Calculated properties

Q: What does DFT-LDA give for a N substitutional on S (N_S) (site 4 of 4) in V2WTaS8 (P-6m2, hexagonal) (1 of 24 replaced)?
A: The density of states within about 0.4 eV of the Fermi level is 0.557 states/eV per atom, the spin polarisation near the Fermi level is -3.70 %, the net spin moment of the cell is 3.006 μB and the largest spin moment on one atom is 0.542 μB.

Task: estimate the r²SCAN+D3(BJ) result for an ultrathin sheet of Ta2HfSe6 (C2/m, monoclinic) (2L).
Answer: mean distance to the nearest neighbour 2.602 Å, height between the outermost atoms 9.504 Å and mean spacing of the layers 6.244 Å

Q: What does r²SCAN+rVV10 give for a Mg substitutional on Ni (Mg_Ni) in NiSrO3 (Pm-3m, cubic) (1 of 8 replaced) (remark: doubtful)?
A: The density of states within about 0.4 eV of the Fermi level is 0.787 states/eV per atom, the spin polarisation near the Fermi level is 8.28 %, the net spin moment of the cell is 2.131 μB and the largest spin moment on one atom is 0.737 μB.

Task: estimate the MS1 result for Al substituting for Li in Li2O (Fm-3m) (1 in 32) (remark: doubtful: it includes the strain energy of another functional's geometry).
Answer: substitution energy 5.84 eV